Simulation summary

Task: estimate the DFT-LDA result for SnScTe (P4/nmm) (+1% biaxial strain parallel to (001), zero out-of-plane strain).
Answer: softest optical mode frequency at q = 0 (negative if unstable) 39.74 1/cm

Task: estimate the HISS result for Ni2In-type CoMnGe.
Answer: softest optical mode frequency at q = 0 (negative if unstable) 66.58 1/cm

Task: estimate the AM05 result for In$_{4}$Sb$_{3}$Bi (P$\bar{4}$3m).
Answer: softest optical mode frequency at q = 0 (negative if unstable) 31.37 1/cm

Task: estimate the BEEF-vdW result for PtV$_{3}$N (Pm$\bar{3}$m).
Answer: softest optical mode frequency at q = 0 (negative if unstable) 145.0 1/cm